First-principles data

When the etch reaction PdCl2(s) + CH3OH(g) → PdCl(OCH3)(g) + HCl(g) of bulk PdCl2 (Pnnm) is calculated with r2SCAN+rVV10, the overall reaction energy per atom removed is 3.45 eV.
We ran HSE06 on C on the O site complexed with Al on the Hf site (CO–AlHf) in ordered Hf0.5Zr0.5O2 (No. 7) (polar orthorhombic phase, Hf and Zr in alternate (001) planes, charge 0, spin 1/2, on the O site with 2 Hf and 1 Zr at a mean 2.11 Å, about C1 symmetry, nucleus: C with 1 O at 1.47 Å, 1 Al at 1.93 Å and 1 Zr at 2.31 Å, part of the defect and with the most spin) and found that its principal ¹³C hyperfine value (smallest in size) is 11.5 MHz, its principal ¹³C hyperfine value (middle in size) is 17.5 MHz, its principal ¹³C hyperfine value (largest in size) is 217 MHz and its core-polarization part of the isotropic ¹³C hyperfine coupling is -77.5 MHz.
When Al on Si's site next to B on Si's site in HfSiO4 (I41/amd) (in its lowest form at each charge) is calculated with HSE06 (remark: the supercell may bias an open shell's anisotropy; not checked against measurements), the lowest principal value of the elastic dipole (positive if it expands the crystal) (charge -1, Fermi level at the valence band top) is -4.0 eV, the middle principal value of the elastic dipole (positive if it expands the crystal) (charge -1, Fermi level at the valence band top) is -1.1 eV and the highest principal value of the elastic dipole (positive if it expands the crystal) (charge -1, Fermi level at the valence band top) is 2.3 eV.
We ran optB88-vdW//rev-vdW-DF2 on Al(CH2CHCH2)(CH3)/Ni2Al3(10-11) (Al-terminated) (remark: the same calculation in rev-vdW-DF2 missed its lab check) and found that its formation energy (against Al(s), CH4(g) and H2(g)) is 2.02 eV.